Simulation summary

K3InNp2S6 in C2/m; r2SCAN+rVV10; V_zz(In): 0.41 ×10²¹ V/m²; asymmetry parameter of the electric field gradient at In: 0.28; size of the In NMR quadrupolar coupling C_Q: 7.65 MHz; highest pure quadrupole resonance frequency of indium: 1.27 MHz
RbSr2Cr2F11 in I4/mmm; r2SCAN+U; V_zz(Rb): -4.47 ×10²¹ V/m²; asymmetry parameter of the electric field gradient at Rb: 0.00; size of the Rb NMR quadrupolar coupling C_Q: 14.4 MHz; highest pure quadrupole resonance frequency of rubidium: 7.21 MHz; V_zz(Sr): -1.06 ×10²¹ V/m²; asymmetry parameter of the electric field gradient at Sr: 0.00
thomsenolite (NaCaAlF6·H2O); r2SCAN; V_zz(Na): 0.83 ×10²¹ V/m²; asymmetry parameter of the electric field gradient at Na: 0.57; size of the Na NMR quadrupolar coupling C_Q: 2.08 MHz; highest pure quadrupole resonance frequency of sodium: 1.10 MHz; V_zz(Ca): 0.64 ×10²¹ V/m²; asymmetry parameter of the electric field gradient at Ca: 0.90
Rb3NaU2Se6 in C2/m; r2SCAN+rVV10; V_zz(Na): 0.30 ×10²¹ V/m²; asymmetry parameter of the electric field gradient at Na: 0.37; size of the Na NMR quadrupolar coupling C_Q: 0.751 MHz; highest pure quadrupole resonance frequency of sodium: 0.384 MHz